Simulation summary

- Cs2RbTaS2Se2 (Fmm2): r2SCAN meta-GGA transverse speed of sound in a polycrystal 1.080 km/s, elastic Debye temperature 107.5 K
- Ti4Au4Al3Tl (P-43m): PET-OMat-S+D3(BJ) (machine-learned potential) transverse speed of sound in a polycrystal 2.395 km/s, elastic Debye temperature 299.2 K
- CsRbMgMnF6 (Pmmm): SevenNet-0+D3(BJ) (machine-learned potential) transverse speed of sound in a polycrystal 2.667 km/s, elastic Debye temperature 356.3 K
- Fe6ZrGe4 (R-3m): DFT (PBEsol) (remark: not the ground state) transverse speed of sound in a polycrystal 2.934 km/s, elastic Debye temperature 418.3 K
- La3Pt3InGaSn (Pm): r2SCAN meta-GGA transverse speed of sound in a polycrystal 1.914 km/s, elastic Debye temperature 224.0 K
- PtAuAg10 (Cm): EAM (force field) transverse speed of sound in a polycrystal 1.673 km/s, elastic Debye temperature 219.0 K
- Ti3Nb3Ta2C6 (Pm): PET-OMAD-S (machine-learned potential) transverse speed of sound in a polycrystal 3.850 km/s, elastic Debye temperature 559.1 K
- Sr3Sn2GeF18 (R32): SevenNet-l3i5+D3(BJ) (machine-learned potential) transverse speed of sound in a polycrystal 1.722 km/s, elastic Debye temperature 225.1 K